| Crystal | Space group | System | Functional | Remark | Result |
|---|---|---|---|---|---|
| B2NP (11-20) surface | R3m | 7.3 Å film | HSE | doubtful: it includes the strain energy of another functional's geometry | E_surf 0.38 J/m2 |
| MoW3Si2C6 | P3m1 | V_W⁰ defect (site 2 of 3), 48-atom cell, from the pure elements | GGA-PBEsol | - | formation enthalpy 2.71 eV |
| CsCuCdSe2 | Cmme | - | HSE | - | Hill-averaged shear modulus GH 6.97 GPa; Young's modulus E in the Hill approximation 18.43 GPa; νH 0.322; aggregate compressional wave velocity VP 2.299 km s⁻¹; transverse sound velocity vt of the polycrystalline aggregate 1.179 km s⁻¹; Debye temperature derived from elastic moduli 125.3 K |
| H2VSeO5 | P-1 | - | rVV10 | - | maximum atom-resolved spin moment 0.724 Bohr magnetons |
| CoTeBr | C2/m | neutral Co-on-Te antisite, 36-atom cell | rVV10 | - | M_tot per cell 3 Bohr magnetons; maximum atom-resolved spin moment 1.862 Bohr magnetons |
| mercury lead bromide (HgPb2Br4) | C2/m | V_Pb⁰ defect, 35-atom cell | GGA-PBEsol | - | calculated largest Eg near the Fermi energy 1.314 eV; calculated gap between the highest occupied and lowest unoccupied levels 1.314 eV |
| VTa2C2Si | I4mm | - | r²SCAN | - | lattice constant a 2.997 Å; length of lattice vector c 17.38 Å |
| barium magnesium fluoride (BaMgF4) | Cmcm | (010)-oriented surface, 14.4 Å film | r2SCAN-L | - | IP 8.13 eV |
| indium scandium aluminum oxide (InScAl2O6) | Cm | - | MACE-MPA-0 (machine-learned potential) | - | highest Γ-point phonon frequency of the simulation cell 715.6 cm⁻¹ |
| corundum-type V2O3 (11-20) surface | - | 9.5 Å film | vdW-DF | doubtful: it includes the strain energy of another functional's geometry | E_surf 1.39 J/m2 |
| GaB2As2Sb | Cm | F_i⁰ defect, 30-atom cell | N12 | doubtful: the average over energy may be far from the value at the Fermi level itself, and can even change the other way | DOS within ~0.4 eV of EF 0.089 states/eV per atom |
| SnK2SeTe | P-1 | Sn_Se⁰ defect, 30-atom cell, from the pure elements | rev-vdW-DF2 | - | formation enthalpy 3.10 eV |
| Sr2GeN2 | Cmce | (110) surface, 4.8 Å film | r²SCAN | - | IP 2.86 eV |
| Pd3Bi2S2 | I213 | - | vdW-DF2 | - | DOS within ~0.4 eV of EF 0.283 states/eV per atom |
| palladium cobalt germanide (PdCo2Ge2) | P4/mbm | (101)-oriented surface, 8.8 Å film | optB88-vdW | doubtful | vacuum work function 4.56 eV |
| Ag-Al compound Ag5Al3 | - | (100) thin film, about 9 Å thick ({103} on the underlying tetragonal axes), with Cu for the outermost Ag | GGA-PBEsol | - | DOS within ~0.2 eV of EF 0.325 states/eV per atom |
| vanadium carbide (V3C) | Pnma | (010)-oriented surface, 9.8 Å film | GGA-PBEsol | - | calculated band gap 0.00 eV |
| Te4O9 | R-3 | Bi substituting for Te (6-fold site), 1 in 8 | r2SCAN+D3(BJ) | - | lattice constant a 9.429 Å; length of lattice vector c 14.42 Å; avg. dopant–NN distance (6 neighbors) 2.111 Å; relative change in volume per atom 1.969 % |
| Ti-Pt compound TiPt | Pnma | (100)-oriented surface, 10.1 Å film | GGA-PBEsol | - | average nearest-neighbor distance ⟨dNN⟩ 2.609 Å; slab thickness d between the centres of the outermost atoms 8.981 Å; minimum distance between any two atoms 2.577 Å |
| iridium zinc boride (Ir2Zn2B) | P4/mbm | (100)-oriented surface, 11.3 Å film | GGA-PBEsol | - | E_surf 2.61 J/m2 |
| ordered Ta2Ge0.5Si0.5 | - | (101) thin film, about 8 Å thick | GGA-PBEsol | - | lattice constant a 6.157 Å; cell length b 8.005 Å; average nearest-neighbor distance ⟨dNN⟩ 2.574 Å; geometric thickness (center to center of the outermost atoms) 6.605 Å |
| Ni4Pd2RuFeB4 | Amm2 | - | SevenNet-l3i5 (machine-learned potential) | - | highest Γ-point phonon frequency of the simulation cell 547.4 cm⁻¹; ΔE_mix vs. Fmm2 FePdNi2B2 and Fmm2 RuPdNi2B2 -3.419 meV atom⁻¹ |
| CdCaBaPAs (100) surface | Cmc21 | 4.4 Å film | r²SCAN | - | IP 2.61 eV |
| ZrTa2Al4 | I4/mmm | neutral Al-on-Zr antisite, 28-atom cell, from the pure elements | r²SCAN | - | formation enthalpy 3.20 eV |
| Cu2GeS2Te (100) surface | Imm2 | 3.9 Å film | DFT-LDA | doubtful: it includes the strain energy of another functional's geometry | E_surf 0.58 J/m2 |
| GaB2P2Sb (11-20) surface | P3m1 | 3.6 Å film | HSEsol | - | calculated direct gap Eg,dir 2.026 eV |
| ScCaRaSbO6 | F-43m | - | revTPSS | - | ΔEf -2.66 eV per atom |
| SrGeTeO6 (11-20) surface | P312 | 10.2 Å film | TASK | - | IP 7.07 eV |
| Co-Au-Cu-Sn compound CoAu2CuSn4 | P3m1 | - | HSE | - | DOS within ~0.4 eV of EF 0.346 states/eV per atom |
| Co-Pt-Ni-Cu compound CoPt4Ni2Cu | P4mm | Pd_Ni defect (site 2 of 2), 25% Pd | r²SCAN | - | DOS within ~0.4 eV of EF 0.944 states/eV per atom; spin polarisation near the Fermi level -45.97 %; M_tot per cell 9.495 Bohr magnetons; maximum atom-resolved spin moment 2.165 Bohr magnetons |
| Sc3Sb2S | P-3m1 | V_S⁰ defect, 24-atom cell | mBEEF | - | DOS within ~0.4 eV of EF 0.388 states/eV per atom |
| U-Hg compound UHg2 | P6/mmm | (11-20)-oriented surface, 12.7 Å film | HSE | - | vacuum work function 4.19 eV |